First-principles data

formula  space group  case  theory  isotropic ¹³C hyperfine coupling a [MHz]  axial ¹³C hyperfine coupling b (A∥ = a + 2b) [MHz]  net spin on the atom (in its Voronoi cell) [electrons]
4H-SiC  P6_3mc  B_C–O_i center, 4H polytype, charge +2, spin 1/2, on the quasi-cubic site of C, about Cs symmetry, nucleus: C with 4 Si at 1.86 to 1.91 Å, 3.13 Å from the atom with the most spin, mean of 2 alike  PBEsol on HSE06 geometries  3.45  3.86  0.035